Calculated properties

N on O's site with added H near the interface of amorphous Al2O3 on amorphous InGa3Zn2O8, 2.5 Å into the amorphous InGa3Zn2O8 from interface 1
functional: HISS
remark: one site in one model; the passivant doesn't stay bonded at the defect; includes a wider rearrangement of the stack; an unsure charge correction; the same calculation in HSE06 missed its lab check
transition level above valence band of amorphous InGa3Zn2O8 (+6/0): 2.66 eV
transition level above valence band of amorphous InGa3Zn2O8 (+5/0): 2.63 eV